First-principles data

Formula; Symmetry; Theory; Volume per atom [Å3/atom]
Al5Co3Ru2; P4/mmm; PBEsol; 12.1
Cd2Sn2As3Sb; P1; PBEsol; 29.5
MnRu2Ta3; P4/mmm; r2SCAN; 15.2
NbRuTa; Fmm2; HSE06; 16.4
Ta2RuSi2; C2/m; SevenNet-l3i5 (machine-learned potential); 15.3
Li3MgPd18W2; I4mm; PBEsol; 14.4
TaNbZn2; P4mm; optB88-vdW; 16.9
PtAg; P4/nmm; PBEsol; 15.7
C2KO2Rb; Cmcm; HSE06; 17.9
Cu4Hg2S5Si2Te3; Pm; HSE06; 22.6
HfSr2Te4; Pbam; PBEsol; 33.6
Ga6NZr10; P-31m; PBEsol; 18.4
B4LaLuRh5; Fmm2; r2SCAN; 13.8
Cd2MgSSe2; Cmc21; r2SCAN; 26.7
BaNiAuP; P4/nmm; PBEsol; 20.9
MoS3SeW; Pmc21; r²SCAN+D3(BJ)-ATM; 18.9